Compound & Symmetry & System & Method & Remark & Result \\
\hline
pristine Rh(111) slab & - & band of the C-C stretch of CH bonded to two C and Co (mixed with the bend of CH bonded to two C and Co; the higher in wavenumber of 2 such; 2 modes per cell) at the reacting site after the step CoCp(CO)2 → Co(C5H5)(CO)* + CO*, lateral cell size 1.0 nm² & PBEsol & such values missed their lab check in r2SCAN+rVV10; the product may have lower forms & harmonic wavenumber (intensity-weighted mean) 1349 cm-1 \\
α-cristobalite SiO2(101) with 4.9 single silanols per nm² & - & band of the O-H stretch of weakly hydrogen-bonded OH bonded to Si (the lower in wavenumber of 2 such; 2 modes per cell) at the reacting site before the step O-HfCl3* + Me2NNH2 → O-HfCl2(NHNMe2)* + HCl (earlier: HfCl4 binds at O-H and loses Cl as HCl), 1.6 nm² cell & PBEsol & such values missed their lab check in r2SCAN+rVV10 & harmonic wavenumber (intensity-weighted mean) 3518 cm-1 \\
pristine Mo(110) slab & - & band of the umbrella of CH3 bonded to three Mo (mixed with the antisymmetric deformation of CH3 bonded to three Mo; one mode per cell) at the reacting site after the step AlMe2(OiPr) → AlMe(OiPr)* + Me*, lateral cell size 1.1 nm² & r2SCAN+rVV10 & such values missed their lab check in r2SCAN+rVV10; the product may have lower forms & harmonic wavenumber 1252 cm-1; harmonic wavenumber with D in place of H 925 cm-1 \\
pristine Ru(0001) slab & - & band of the rock of CH3 bonded to C (mixed with the skeletal bend at CH bonded to two C and O; the 4th highest in wavenumber of 4 such; one mode per cell) at the reacting site after the step AlMe2(OiPr) → AlMe(OiPr)* + Me*, lateral cell size 1.0 nm² & rev-vdW-DF2 & such values missed their lab check in r2SCAN+rVV10; the product may have lower forms & harmonic wavenumber 379 cm-1 \\
GaN & - & complex of an iron-on-gallium substitution and interstitial beryllium, charge +1, Cs symmetry, local vibrational mode: the 2nd highest of 7 & r2SCAN & may lie within the host's longitudinal optical band & harmonic wavenumber 782 cm-1 \\
otherwise hydrogen-terminated Si(110) surface & - & band of the Si-H stretch of SiH bonded to three Si (2 modes per cell) at the reacting site after the step PH3(g) → PH2* + H* (at two bonded surface atoms (bare Ge and bare Ge)), lateral cell size 1.3 nm² & rev-vdW-DF2 & the product may have lower forms & harmonic wavenumber (intensity-weighted mean) 2092 cm-1 \\
NH₂/NH-terminated β-Si₃N₄(0001) (6.0 NH₂ nm⁻², 6.0 NH nm⁻²) & - & band of the wag of NH2 bonded to Hf and Si (mixed with the twist of NH2 bonded to Hf and Si; the highest in wavenumber of 4 such; one mode per cell) at the reacting site after the step N-H* + HfBr4 → N-HfBr3* + HBr, lateral cell size 1.5 nm² & PBEsol & such values missed their lab check in r2SCAN+rVV10; the product may have lower forms & harmonic wavenumber 1056 cm-1 \\
α-Al2O3 & R-3c & C on O's site next to C on O's site, charge +1, C1 symmetry, local vibrational mode: the only one, mainly a stretch of C-C & HSE06 at r2SCAN's lattice & its lab check passed, but had no case like this & harmonic wavenumber 1584 cm-1 \\
clean Si0.75Ge0.25(001)-2×1 & - & band of the Si-H stretch of SiH bonded to three Si (one mode per cell) at the reacting site after the step PH3(g) → PH2* + H* (at the two atoms of one dimer (bare Si and bare Si)), 2.4 nm² cell & rev-vdW-DF2 & the product may have lower forms & harmonic wavenumber 2084 cm-1 \\
Ge & - & complex of substitutional carbon and substitutional nitrogen, at the measured lattice, charge 0, C3v symmetry, local vibrational mode: the highest of 3, 2-fold degenerate & r2SCAN & the cell may be too small & harmonic wavenumber 623 cm-1; harmonic wavenumber (64-site cell, one k-point) 644 cm-1; harmonic wavenumber (¹³C in place of ¹²C at the defect's C) 600 cm-1 \\
amorphous InGaZnO₄ with 6.9 OH/nm² & - & band of the bend of OH bonded to Ga (the higher in wavenumber of 2 such; one mode per cell) at the reacting site before the step O-H* + WF6 → O-WF5* + HF, lateral cell size 1.2 nm² & r2SCAN+rVV10 & such values missed their lab check in r2SCAN+rVV10; one small patch, and a learned potential made the glass & harmonic wavenumber 987 cm-1; harmonic wavenumber with D in place of H 732 cm-1 \\
C-type Y₂O₃ & - & complex of an aluminum-on-yttrium substitution and a fluorine-on-oxygen substitution, charge -1, C1 symmetry, local vibrational mode: the highest of 2 & r2SCAN & its lab check passed, but had no case like this; the structure may be metastable in r2SCAN & harmonic wavenumber 659 cm-1 \\
bare monoclinic HfO2(-111) & - & band of the symmetric Si-C stretch of CH3 bonded to Si (one mode per cell) at the reacting site after the step SiMe3Cl → SiMe3* + Cl*, 1.3 nm² cell & rev-vdW-DF2 & such values missed their lab check in r2SCAN+rVV10; the product may have lower forms & harmonic wavenumber 602 cm-1 \\